Calculated properties

With DFT-r2SCAN, we obtain for cubic perovskite BaVO$_3$ a shear modulus G of 109 GPa and a Young modulus of 273 GPa.
Calculations on CeOF$_2$ (Pna2$_1$, orthorhombic) with DFT-r2SCAN yield a shear modulus G of 39 GPa and a Young modulus of 103 GPa.
Calculations on lanthanum copper bromide (La$_2$Cu$_2$Br) (P-6m2, hexagonal) (no spin) with DFT-r2SCAN yield a shear modulus G of 13 GPa and a Young modulus of 37 GPa.
With DFT-r2SCAN, we obtain for TiPd2 (Immm) a shear modulus G of 56 GPa and a Young modulus of 151 GPa.
Calculations on Be2PN3 (Imm2) with DFT-PBE yield a shear modulus G of 182 GPa and a Young modulus of 428 GPa.
With DFT-r2SCAN, we obtain for yttrium copper selenide (YCuSe$_2$) (P3m1, trigonal) a shear modulus G of 31 GPa and a Young modulus of 81 GPa.
With DFT-PBE, we obtain for LuPt$_2$Sn intermetallic (P6$_3$/mmc, hexagonal) a shear modulus G of 49.6 GPa and a Young modulus of 132 GPa.
Calculations on CsReN$_2$S (Pbcm, orthorhombic) with DFT-r2SCAN yield a shear modulus G of 7 GPa and a Young modulus of 19 GPa.
With DFT-r2SCAN, we obtain for VRe$_3$Ni$_2$ intermetallic (P-62m, hexagonal) a shear modulus G of 122.1 GPa and a Young modulus of 323 GPa.
Calculations on WPt (P4/mmm) with DFT-PBE yield a shear modulus G of 150 GPa and a Young modulus of 385 GPa.
With DFT-r2SCAN, we obtain for vanadium molybdenum tin hydride (V$_2$MoSnH) (Ama2, orthorhombic) a shear modulus G of 99 GPa and a Young modulus of 254 GPa.
With DFT-r2SCAN, we obtain for LuNi$_2$ intermetallic (Imma, orthorhombic) a shear modulus G of 36 GPa and a Young modulus of 98 GPa.
Calculations on iron aluminum oxide (FeAl$_3$O$_6$) (R3, rhombohedral) with r²SCAN+U yield a shear modulus G of 139 GPa and a Young modulus of 350 GPa.
With DFT-r2SCAN, we obtain for Ni2CuB (Cmcm) a shear modulus G of 70 GPa and a Young modulus of 191 GPa.
With r²SCAN+rVV10, we obtain for Cs$_2$SiTeO$_6$ (P-31c, trigonal) a shear modulus G of 23.3 GPa and a Young modulus of 57.3 GPa.
With DFT-r2SCAN, we obtain for lithium nickel hafnium oxide (Li$_2$NiHfO$_4$) (I-4m2, tetragonal) a shear modulus G of 102 GPa and a Young modulus of 248 GPa.